Simulation summary

Task: estimate the DFT-HSE06 result for the yttrium-nitrogen pair (Y_Hf–N_O) in ferroelectric orthorhombic HfO₂ (ground-state structure at each charge state q) (remark: not checked against measurements).
Answer: Ω_rel at q = 0 10.4 Å³, slope of the defect formation energy versus biaxial strain in the (001) plane (tensile positive) for charge state 0 -157 meV/% and formation energy change per unit tensile strain under [100] uniaxial stress, defect charge 0 29 meV/%